{"formula": "ZnO", "case": "O-site vacancy, charge +1, spin 1/2, about C3v symmetry, nucleus: Zn with 3 O at 1.92 Å, 3.41 Å from the atom with the most spin", "xc": "PBEsol on HSE06 geometries", "remark": "this charge is never the stable one", "CQ(⁶⁷Zn) [MHz]": 50.4, "spin-up minus spin-down electron count in the atom's Voronoi cell [electrons]": 0.107}